Calculated properties

Crystal, Symmetry, System, Functional, Electron work function [eV], experiment
SrAg2, Imma, (121) surface, r2SCAN, 3.0, -
Hf2Sb3Te, Pnnm, (210) surface, r2SCAN+rVV10, 4.3, -
HfMnAs, Pnma, (210) surface, r2SCAN+rVV10, 4.1, -
TiNi2Cu, Pmmn, "(001) surface, NSP calculation", r2SCAN, 4.7, -
Y5AuTe4, I4/m, (001) surface, r2SCAN, 3.2, -
Zr3As, P4_2/n, (001) surface, r2SCAN, 3.8, -
NiCuAl, P-3m1, "(11-20) surface, NSP calculation", r2SCAN, 4.8, -
Sr3Pd2P3, Cmcm, (041) surface, r2SCAN, 3.0, -
SrAu10Zn2, Fmmm, (012) surface, r2SCAN, 4.7, -
Nb2OsB2, P4/mnc, (101) surface, r2SCAN, 4.5, -
Ti2Nb2GaC3, P6_3/mmc, (10-12) surface, r2SCAN, 3.4, -
MgAg12Zn6, R-3, (0001) surface, r2SCAN, 4.5, -
β-MgAgSb, -, (111) surface, r2SCAN, 4.4, -
Ca2Rh3Si5, C2/c, (31-1) surface, r2SCAN, 3.9, -
C49 HfSi2, Cmcm, (021) surface, r2SCAN+rVV10, 4.9, HfSi2 (Cmcm): work function = 4.51 eV (298 K)
Sr2Pt2Cd, Immm, (112) surface, r2SCAN, 2.9, -